DFT results

Formula & Symmetry & Case & Method & Remark & Magnetic moment [μ_B/atom] & experiment \\
\hline
GdScO3 & Pnma & - & HSE06 & - & 1.4 & - \\
VAu$_5$ & Amm2, orthorhombic & - & HSE06 & - & 0.5 & - \\
Sc$_2$MnFeAu$_8$ & I4/mmm, tetragonal & - & PBEsol & - & 0.6 & - \\
Fe$_2$O$_3$ & R$\bar{3}$c, rhombohedral & - & HSE03 & - & 0.4 & saturation moment per atom 0.002 μB (α (hematite), in a saturating field, along perpendicular to [111], weak ferromagnetic moment of canted antiferromagnet) \\
ScMnFe$_2$Co$_2$ & Imm2, orthorhombic & - & LDA & - & 1.7 & - \\
HfFeIrZn & F$\bar{4}$3m, cubic & on the lattice of TiFeIrZn & r2SCAN+rVV10 & - & 0.2 & - \\
MnIn$_2$ & P4/mmm, tetragonal & - & PBEsol & - & 0.7 & - \\
ZrCuSiAs-type CeCuOSe & - & on the lattice of CeCuOTe & BEEF-vdW & - & 0.2 & - \\
CuNiGe$_3$O$_8$ & Cm, monoclinic & -2.25% biaxial strain in the (100) plane, other dimensions held & PBEsol & doubtful: two programs disagree under PBEsol & 0.2 & - \\
CrCuSe4 & P2/m & - & PBEsol & - & 0.0 & - \\
Fe2Pt3 & I4/mmm & - & AM05 & - & 1.4 & - \\
YCoF$_6$ & R$\bar{3}$, rhombohedral & on the lattice of InCoF6 & r²SCAN & - & 0.5 & - \\
Ba$_2$RuInO$_6$ & Fm$\bar{3}$m, cubic & +1% biaxial strain in the (111) plane & r2SCAN+D3(BJ)-ATM & not the ground state & 0.3 & - \\
NbMoSe3Te & P3m1 & - & LDA & - & 0.0 & - \\
FeSi-type MnSi & - & - & AM05 & - & 0.5 & saturation moment per atom 0.2 μB (B20, spontaneous moment per Mn; helimagnetic in zero field) \\
FePt$_4$Ni$_4$ & I4/mmm, tetragonal & - & BEEF-vdW & - & 0.8 & - \\
EuCa$_3$Zn$_2$ & P4mm, tetragonal & - & PBEsol & - & 1.2 & - \\
NiVF$_6$ & R$\bar{3}$, rhombohedral & on the lattice of NiWF6 & PBEsol & - & 0.4 & - \\
CrS & P6$_3$/mmc, hexagonal & - & LDA (VWN) & not the ground state & 1.7 & - \\
NaMoTl$_2$F$_6$ & Fm$\bar{3}$m, cubic & +2% biaxial strain in the (111) plane & EV93 & - & 0.3 & - \\
B2 CoHf & Pm-3m & - & HSE06 & - & 0.5 & - \\
KRhF$_6$ & R$\bar{3}$, rhombohedral & - & BLYP & - & 0.2 & - \\
ZrTiPbO$_2$ & Cmcm, orthorhombic & - & optB88-vdW & - & 0.2 & - \\
SrErAu$_2$Ga$_2$ & P$\bar{3}$m1, trigonal & - & HSE06 & - & 0.5 & - \\